compound  space group  theory  ΔE_mix vs. F-43m CdMgGa4O8 and F-43m CdMgAl4O8 [meV per atom]
CdMgAl3GaO8  R3m, #160  GGA-PBEsol  3.498